1. RuRe (R3̄m): vdW-DF-C09 theoretical band gap 0.00 eV
2. Cd₂Au₃(001) surface (C2/m), 14.2 Å thin film: PBE+D3 theoretical band gap 0.00 eV